DFT results

Task: estimate the DFT-r2SCAN result for ordered MgGe₀.₅Si₀.₅N₂ (space group Pmn2₁).
Answer: volume per atom 11.1 Å³/atom